Calculated properties

Compound & System & Method & Remark & Result \\
\hline
melt-quenched amorphous InGaZnO$_{4}$ (quench rate 270 K/ps) & O atom (bonded to 1 In, 1 Ga and 1 Zn; 3.10 Å from the defect) at an O vacancy holding one H (charge +1; as H on metal; the missing O was bonded to 2 In, 1 Ga and 1 Zn; nearest metals Ga at 1.8 Å, Zn at 2.2 Å, In at 2.6 Å, In at 2.8 Å and Ga at 3.3 Å) & HSE06 on r2SCAN geometries & such values missed their lab check; a learned potential made the glass & ¹⁷O QCC (C_Q) 5.89 MHz \\
amorphous In-Ga-O with In:Ga = 1:2 & O atom (bonded to 2 In and 1 Ga; 3.52 Å from the defect) at interstitial H (charge -1; as a hydroxyl; nearest metals In at 2.4 Å, In at 2.7 Å, In at 2.7 Å, In at 2.8 Å and In at 3.0 Å) & LAK on r2SCAN geometries & such values missed their lab check; a learned potential made the glass; it may ionize in a larger cell; metals trap two of the electrons, and in HSE06 such forms are almost never as stable as charge +1; includes a lasting rearrangement of the glass & ¹⁷O QCC (C_Q) 4.62 MHz \\
amorphous phase of In-Ga-Zn-O with 3:1:2 cation stoichiometry & O atom (bonded to 3 In and 1 Zn; 3.42 Å from the defect) at an O vacancy (charge 0; the missing O was bonded to 2 In, 1 Ga and 1 Zn; nearest metals In at 1.5 Å, In at 1.7 Å, Ga at 2.3 Å, Zn at 2.9 Å and Ga at 3.4 Å) & LAK on r2SCAN geometries & such values missed their lab check; a learned potential made the glass; includes a lasting rearrangement of the glass; the sign means little, as η is near 1 & ¹⁷O QCC (C_Q) -1.69 MHz \\
amorphous phase of In-Ga-Zn-O with 2:2:1 cation stoichiometry & O atom (bonded to 1 In and 2 Ga at 1.84 to 2.12 Å) (the lower in coupling of 2 such), non-defective cell, melt-quench realization 4 & r2SCAN with semicore states & such values missed their lab check; a learned potential made the glass & ¹⁷O QCC (C_Q) 5.59 MHz \\
amorphous phase of In-Ga-Zn-O with 3:1:1 cation stoichiometry & O atom (bonded to 3 In; to 3 In and 1 Zn without the defect; 2.49 Å from the defect) at an O vacancy (charge +2; the missing O was bonded to 2 In and 1 Ga; nearest metals Ga at 1.9 Å, In at 2.2 Å, In at 2.2 Å, In at 3.4 Å and In at 3.8 Å) & r2SCAN & such values missed their lab check; a learned potential made the glass; includes a lasting rearrangement of the glass & ¹⁷O QCC (C_Q) -2.96 MHz; quadrupolar asymmetry parameter η$_{Q}$ 0.61 \\
amorphous In-Ga-Zn oxide (In:Ga:Zn = 10:1:1) & O atom (bonded to 3 In; 2.86 Å from the defect) at an O vacancy holding one H (charge +1; as H on metal; the missing O was bonded to 3 In; nearest metals In at 2.1 Å, In at 2.2 Å, In at 2.3 Å, In at 3.5 Å and In at 3.8 Å) & HSE06 on r2SCAN geometries & such values missed their lab check; a learned potential made the glass & ¹⁷O QCC (C_Q) 6.21 MHz \\
amorphous In-Ga-Zn oxide (In:Ga:Zn = 4:2:3) & O atom (bonded to 2 In and 1 Ga at 1.88 to 2.11 Å), defect-free, quenched sample 1 & LAK on r2SCAN geometries & such values missed their lab check; a learned potential made the glass & ¹⁷O QCC (C_Q) 3.92 MHz \\
amorphous phase of In-Ga-Zn-O with 1:1:2 cation stoichiometry & O atom (bonded to 2 Ga and 1 Zn; 3.07 Å from the defect) at interstitial H (charge -1; as H on metal; nearest metals Zn at 1.7 Å, In at 2.1 Å, Zn at 2.3 Å, Ga at 2.6 Å and In at 3.2 Å) & LAK on r2SCAN geometries & such values missed their lab check; a learned potential made the glass; usually not the lowest form at this charge & ¹⁷O QCC (C_Q) 5.62 MHz \\
amorphous phase of In-Ga-Zn-O with 1:3:6 cation stoichiometry & O atom (bonded to 2 Ga and 1 Zn at 1.81 to 2.02 Å), non-defective cell, melt-quench realization 1 & r2SCAN with semicore states & such values missed their lab check; a learned potential made the glass; the sign means little, as η is near 1 & ¹⁷O QCC (C_Q) -4.10 MHz \\
amorphous phase of In-Ga-Zn-O with 1:3:2 cation stoichiometry & O atom (bonded to 1 In and 2 Ga; 3.04 Å from the defect) at an O vacancy holding one H (charge +1; as H on metal; the missing O was bonded to 3 Ga and 1 Zn; nearest metals Ga at 1.8 Å, Ga at 2.2 Å, Ga at 2.3 Å, Zn at 2.3 Å and Ga at 2.9 Å) & r2SCAN & such values missed their lab check; a learned potential made the glass & ¹⁷O QCC (C_Q) 4.14 MHz; quadrupolar asymmetry parameter η$_{Q}$ 0.40 \\
amorphous In-Ga-Zn oxide (In:Ga:Zn = 2:1:1) & O atom (bonded to 3 In and 1 Ga at 1.91 to 2.51 Å), defect-free, quenched sample 2 & HSE06 on r2SCAN geometries & such values missed their lab check; a learned potential made the glass & ¹⁷O QCC (C_Q) -2.71 MHz \\
amorphous phase of In-Ga-Zn-O with 5:1:3 cation stoichiometry & O atom (bonded to 1 In and 3 Zn; 2.58 Å from the defect) at interstitial H (charge -1; as H on metal; nearest metals Zn at 1.7 Å, In at 1.9 Å, In at 2.9 Å, Zn at 3.1 Å and In at 3.5 Å) & LAK on r2SCAN geometries & such values missed their lab check; a learned potential made the glass; usually not the lowest form at this charge; includes a lasting rearrangement of the glass & ¹⁷O QCC (C_Q) -2.72 MHz \\
amorphous phase of In-Ga-Zn-O with 5:1:6 cation stoichiometry & O atom (bonded to 1 In and 3 Zn; 3.04 Å from the defect) at interstitial H (charge -1; as a hydroxyl; nearest metals Zn at 2.4 Å, Zn at 2.5 Å, Zn at 2.5 Å, Ga at 2.7 Å and In at 2.8 Å) & r2SCAN & such values missed their lab check; a learned potential made the glass; it may ionize in a larger cell; metals trap two of the electrons, and in HSE06 such forms are almost never as stable as charge +1; includes a lasting rearrangement of the glass & ¹⁷O QCC (C_Q) -4.69 MHz; quadrupolar asymmetry parameter η$_{Q}$ 0.30 \\
amorphous In-Ga-O with In:Ga = 1:1 & O atom (bonded to 2 In and 1 Ga; 3.37 Å from the defect) at interstitial H (charge +1; as a hydroxyl; nearest metals Ga at 2.3 Å, Ga at 2.3 Å, Ga at 2.5 Å, Ga at 2.9 Å and In at 3.2 Å) & LAK on r2SCAN geometries & such values missed their lab check; a learned potential made the glass; the sign means little, as η is near 1 & ¹⁷O QCC (C_Q) 4.53 MHz \\
amorphous In$_{2}$O$_{3}$ & O atom (bonded to 4 In at 2.11 to 2.21 Å) (the lower in coupling of 2 such), non-defective cell, melt-quench realization 2 & LAK on r2SCAN geometries & such values missed their lab check; a learned potential made the glass; the sign means little, as η is near 1 & ¹⁷O QCC (C_Q) -1.26 MHz \\